Computed values

Formula  Space group  System  Method  Remark  Result
Ag2CdPbSe2Te2  No. 42  -  optB88-vdW  -  mean density of states in a window of roughly ±0.2 eV centred on EF 0.264 states/eV per atom
beta-WB  Cmcm  +2.4% uniaxial strain along [010]  r²SCAN+rVV10  -  mean density of states in a window of roughly ±0.2 eV centred on EF 0.391 states/eV per atom; Fermi-surface average of vF 6.920 10⁵ m/s
ZrIn2Al  No. 139  -  DFT (PBEsol)  -  mean density of states in a window of roughly ±0.2 eV centred on EF 0.344 states/eV per atom; Fermi-surface average of vF 6.291 10⁵ m/s; VRH shear modulus G 65.31 GPa; VRH Young's modulus 159.3 GPa; elastic stiffness constant C11 163.2 GPa; elastic stiffness constant C12 82.60 GPa
Si3C  No. 44  -4.5% biaxial strain in the (001) plane, other dimensions held  vdW-DF3-opt2  -  mean density of states in a window of roughly ±0.2 eV centred on EF 0.215 states/eV per atom; energy relative to the unstrained structure 50.25 meV per atom; ⟨σ∥⟩ (tension positive) -12.56 GPa
Zr2CuAl  Pmmm  -  SCAN  -  mean density of states in a window of roughly ±0.2 eV centred on EF 0.662 states/eV per atom; Fermi-surface average of vF 4.729 10⁵ m/s
CuAgZn2  No. 225  on the lattice of PdAgZn2  WC  -  mean density of states in a window of roughly ±0.2 eV centred on EF 0.249 states/eV per atom; Fermi-surface average of vF 13.83 10⁵ m/s
ZrGeSb  No. 129  +2% uniaxial strain along [001]  OFR2  -  mean density of states in a window of roughly ±0.2 eV centred on EF 0.336 states/eV per atom; energy relative to the unstrained structure 4.192 meV per atom; σ_uniaxial (tensile > 0) 3.598 GPa
MgYIr2Ga2  No. 164  -  vdW-DF3-opt2  -  mean density of states in a window of roughly ±0.2 eV centred on EF 0.364 states/eV per atom
Cu2In  No. 129  -  r2SCAN meta-GGA  -  mean density of states in a window of roughly ±0.2 eV centred on EF 0.363 states/eV per atom; free-carrier plasma energy averaged over all directions 9.409 eV; intraband plasma energy for polarisation parallel to the basal plane 9.671 eV; c-axis unscreened plasma energy 8.863 eV; ⟨ρλ⟩ (orientational average) 6.988 10⁻¹⁶ Ω m²; basal-plane ρλ 6.601 10⁻¹⁶ Ω m²
Zr3S5Te  No. 156  -1.5% uniaxial strain along [11-20]  HSE06+D3(BJ)  -  mean density of states in a window of roughly ±0.2 eV centred on EF 0.158 states/eV per atom; energy relative to the unstrained structure 2.060 meV per atom; σ_uniaxial (tensile > 0) -1.879 GPa
Ru2Al3  No. 139  -4.5% biaxial strain in the (110) plane, other dimensions held  HSE06 hybrid DFT  -  mean density of states in a window of roughly ±0.2 eV centred on EF 0.167 states/eV per atom; energy relative to the unstrained structure 92.41 meV per atom; ⟨σ∥⟩ (tension positive) -27.74 GPa
RuPt  No. 164  -  HSE06 hybrid DFT  -  mean density of states in a window of roughly ±0.2 eV centred on EF 0.954 states/eV per atom; Fermi-surface average of vF 5.068 10⁵ m/s
Hf2SnSb3  P-4m2  +0.75% biaxial strain in the (100) plane  DFT (PBEsol)  -  mean density of states in a window of roughly ±0.2 eV centred on EF 0.351 states/eV per atom; energy relative to the unstrained structure 1.350 meV per atom; ⟨σ∥⟩ (tension positive) 1.230 GPa
V5Ru  No. 65  +1.5% biaxial strain in the (100) plane  DFT-LDA  -  mean density of states in a window of roughly ±0.2 eV centred on EF 0.991 states/eV per atom
MgYScPt2  No. 119  -  N12-SX  -  mean density of states in a window of roughly ±0.2 eV centred on EF 0.556 states/eV per atom
CaAuBi  No. 186  on the lattice of CaAuSb  DFT-LDA  -  mean density of states in a window of roughly ±0.2 eV centred on EF 0.150 states/eV per atom
CaZnAgGa  No. 216  on the lattice of CaMgAgGa  MS0  -  mean density of states in a window of roughly ±0.2 eV centred on EF 0.424 states/eV per atom; Fermi-surface average of vF 8.285 10⁵ m/s
Pt2CoAl3  No. 123  -  vdW-DF3-opt1  -  mean density of states in a window of roughly ±0.2 eV centred on EF 0.556 states/eV per atom
ordered CsMg2Se1.5S0.5  No. 38  -  HSE06 hybrid DFT  -  mean density of states in a window of roughly ±0.2 eV centred on EF 0.206 states/eV per atom
TaAl  No. 198  -  DFT-LDA  -  mean density of states in a window of roughly ±0.2 eV centred on EF 0.832 states/eV per atom
CrMoPd8  No. 83  -  BEEF-vdW  not the ground state  mean density of states in a window of roughly ±0.2 eV centred on EF 0.940 states/eV per atom; electron spin polarization in an energy window around EF 16.73 %; maximum local spin moment 3.285 Bohr magnetons
MnCo2Pb3  No. 65  on the lattice of MnCo2Sn3  r2SCAN meta-GGA  -  mean density of states in a window of roughly ±0.2 eV centred on EF 0.557 states/eV per atom; electron spin polarization in an energy window around EF -21.03 %; maximum local spin moment 3.579 Bohr magnetons
Sc2WB6  No. 191  -  rSCAN  -  mean density of states in a window of roughly ±0.2 eV centred on EF 0.117 states/eV per atom
PtAu2In  I-4m2  -  HSEsol+SOC  -  mean density of states in a window of roughly ±0.2 eV centred on EF 0.252 states/eV per atom; Fermi-surface average of vF 10.95 10⁵ m/s